{"compound": "low-density amorphous InGaZnO4 (5.24 g/cm³)", "system": "O atom (bonded to 2 Ga and 1 Zn; 2.90 Å from the defect) at an O vacancy holding two H (charge 0; as two H on metals; the missing O was bonded to 2 Ga and 1 Zn; nearest metals Zn at 1.7 Å, Ga at 2.0 Å, Ga at 2.7 Å, Zn at 2.8 Å and Zn at 3.5 Å)", "method": "r²SCAN", "remark": "not checked against measurements; a learned potential made the glass; includes a lasting rearrangement of the glass; with the core hole its sign may differ", "O 1s XPS binding energy shift (initial-state approximation) referenced to the mean of all O sites in the defect-free film [eV]": -0.06, "initial-state ΔBE(O 1s) vs. the same atom without the defect [eV]": -0.05}